{"formula": "SrY3In4", "sg": "P4/mmm", "case": "neutral yttrium-on-indium antisite (Y_In), supercell size: 32 atoms", "xc": "r2SCAN-L", "density of states within about 0.4 eV of the Fermi level [states/eV per atom]": 0.743}
{"formula": "NbPt2", "sg": "Immm", "case": "gallium dopant on a platinum site (Ga_Pt), 1-in-18 replacement", "xc": "r2SCAN+SOC", "density of states within about 0.4 eV of the Fermi level [states/eV per atom]": 0.514}
{"formula": "V2HfTa2C5", "sg": "R3m", "case": "silicon dopant on a carbon site (Si_C) (next to 3 Hf and 3 Ta), 1-in-20 replacement", "xc": "LDA", "density of states within about 0.4 eV of the Fermi level [states/eV per atom]": 0.375}
{"formula": "Hf2TaSnS8", "sg": "P3m1", "case": "titanium dopant on a hafnium site (Ti_Hf) (site 2 of 2), 1-in-8 replacement", "xc": "HSE06+D3(BJ)", "density of states within about 0.4 eV of the Fermi level [states/eV per atom]": 0.158}